Compound & Space group & Case & Method & Remark & Result & experiment \\
\hline
Ag1 In1 & Pm-3m & - & DFT-r2SCAN & - & enthalpy of formation 0.05 eV atom⁻¹ & - \\
O1 Sn1 Zn3 & Pm-3m & - & DFT-PBEsol & - & atomic volume 15.5 A^3/atom & - \\
Cu1 Sc2 V3 & R-3m & - & PET-OMat-S (machine-learned potential) & - & atomic volume 16.3 A^3/atom & - \\
C4 Mo1 Ti3 & I4/mmm & - & RPA@r²SCAN & - & enthalpy of formation -0.72 eV atom⁻¹ & - \\
reidite (ZrSiO4) & I41/a & at 8 GPa & DFT-HSE06 & - & theoretical bandgap 6.19 eV & ZrSiO4 (phase not stated) at ambient pressure: band gap = 6.5 eV \\
Ba1 Ir1 O6 Pt1 & P312 & -0.5% biaxial strain in the (0001) plane & DFT (LDA) & doubtful & E_strained − E_unstrained 0.551 meV per atom; mean in-plane normal stress in the tension-positive convention -1.252 GPa & - \\
Fe1 Mg1 Sc2 & P4/mmm & - & DFT-r2SCAN & - & bulk modulus 71 GPa & - \\
PdHBr6 & C2/m & - & r²SCAN+D3(BJ) & - & average DOS within approximately ±0.2 eV of the Fermi level 0.679 states/eV per atom & - \\